Calculated properties

compound  space group  method  elastic stiffness C11 [GPa]  elastic stiffness C12 [GPa]  elastic stiffness C13 [GPa]  elastic stiffness C22 [GPa]  elastic stiffness C23 [GPa]  elastic stiffness C33 [GPa]
CaHf₄N₆  Cmcm  r2SCAN  472  84.0  96.2  419  130  284